| crystal | space group | theory | result |
|---|---|---|---|
| AgMoTiHf | P4mm | r²SCAN | ρ 10.07 g/cc; average nearest-neighbour interatomic distance 2.782 Å; a-axis lattice constant 3.287 Å; lattice constant c 6.563 Å; mean Ag-site bond distance (CN = 14) 3.086 Å |
| Zn2InMgCa | F222 | r²SCAN | ρ 4.672 g/cc; average nearest-neighbour interatomic distance 2.739 Å; average distance from Mg to its 8 nearest neighbors 2.912 Å; average distance from In to its 8 nearest neighbors 2.912 Å |
| Ag3Cu | P63/mmc | r²SCAN | ρ 10.08 g/cc; average nearest-neighbour interatomic distance 2.789 Å; a-axis lattice constant 5.668 Å; lattice constant c 4.584 Å; mean Ag-site bond distance (CN = 12) 2.828 Å |
| TiHfC2 | R-3m | r²SCAN | ρ 9.170 g/cc; average nearest-neighbour interatomic distance 2.229 Å; a-axis lattice constant 3.182 Å; lattice constant c 15.51 Å; mean Hf-site bond distance (CN = 6) 2.282 Å |
| BiInS2 | R-3m | r²SCAN | ρ 6.139 g/cc; average nearest-neighbour interatomic distance 2.919 Å; a-axis lattice constant 4.118 Å; lattice constant c 21.44 Å; average distance from In to its 6 nearest neighbors 3.095 Å |
| tetragonal WCaSr2O6 | - | r²SCAN | ρ 5.896 g/cc; average nearest-neighbour interatomic distance 2.094 Å; a-axis lattice constant 5.769 Å; lattice constant c 8.381 Å; average distance from Sr to its 12 nearest neighbors 2.933 Å |
| Ta2Ti | I4/mmm | r²SCAN | ρ 12.78 g/cc; average nearest-neighbour interatomic distance 2.825 Å; a-axis lattice constant 3.332 Å; lattice constant c 9.591 Å; mean Ta-site bond distance (CN = 13) 3.009 Å |
| Pb2NiN2 | Fmmm | r²SCAN | ρ 9.303 g/cc; average nearest-neighbour interatomic distance 1.984 Å; a-axis lattice constant 5.571 Å; unit cell dimension b 5.572 Å; lattice constant c 11.53 Å; mean Pb-site bond distance (CN = 5) 2.695 Å |